Simulation summary

r2SCAN+D3(BJ) gives tetragonal NbRu2Ti2V2Zr in No. 115 a net magnetic moment μ of 0.00 μ_B/atom.
PET-OMat-S (machine-learned potential) gives orthorhombic As2MoTi in No. 26 (+2% [001] uniaxial strain) an atomic volume of 17.0 Å^3/atom.
HSE06 gives rhombohedral Be2NaP3Zn2 in No. 160 (R3m ordered phase, 50% dissimilar pairs) an absorption edge at α = 10 μm⁻¹ of 2.625 eV, a reflectance at 589 nm of 27.87 %, a refractive index n (λ = 589 nm) of 3.236, an absorption index k at 589 nm of 0.041, a refractive index n (λ = 193 nm) of 1.715 and an absorption index k at 193 nm of 3.068.
PET-OMat-S (machine-learned potential) predicts that tetragonal CaO4W in No. 88 (+1% isotropic strain within the (100) plane) has a strain energy per atom of 0.505 meV/atom and an average of the two in-plane principal stresses (tension taken as positive) of 0.592 GPa.
HSE06 gives AgCuAlInS4 in I-4 a theoretical energy band gap of 1.74 eV.
LDA (VWN) predicts that cubic CaO3Si perovskite in No. 221 (-4.5% [001] uniaxial strain) has a m_e* of 0.41 m_e.
PET-OMat-S (machine-learned potential) predicts that tetragonal Os4Rh5 in No. 139 has a heat of formation of 0.03 eV/atom.
r2SCAN predicts that orthorhombic Al4CuNi3 in No. 47 (cell parameters taken from Pt3CuAl4) has a mean density of states in a window of roughly ±0.2 eV centred on E_F of 0.368 states/eV per atom.